At the r2SCAN+rVV10 level, a free-standing (-101) slab of monoclinic (P21/c) HfO2 with 8 cation layers (bare) (remark: not checked against measurements) shows a polar displacement of the cations relative to the anions in the film's middle (in-plane magnitude) of 0.022 Å and a polar displacement of the cations relative to the anions in the film's middle (out-of-plane magnitude) of 0.000 Å.